Simulation summary

At the PBEsol on HSE06 geometries level, the magnesium–fluorine complex (Mg_Si–F_C) in 4H-SiC in P6_3mc, #186 (4H polytype, charge 0, spin 1/2, on the hexagonal site of C and the quasi-cubic site of Si, about C1 symmetry, nucleus: Si with 4 C at 1.87 to 1.89 Å, 2.92 Å from the atom with the most spin) (remark: this charge is never the stable one; the isotropic part lacks core polarization) shows an isotropic ²⁹Si hyperfine coupling a of -24.4 MHz and an axial ²⁹Si hyperfine coupling b (A∥ = a + 2b) of -2.07 MHz.
At the DD-PBE0 on HSE06 geometries level, the cobalt–zinc complex (Co_i–Zn_Si) in Si (charge 0, spin 1/2, about Cs symmetry, nucleus: Si with 4 Si at 2.36 to 2.39 Å and 1 Co at 2.84 Å, 2.84 Å from the atom with the most spin) (remark: the ground state is unsure; may be spin-contaminated; the isotropic part lacks core polarization) shows an isotropic ²⁹Si hyperfine coupling a of -19.7 MHz and an axial ²⁹Si hyperfine coupling b (A∥ = a + 2b) of -1.69 MHz.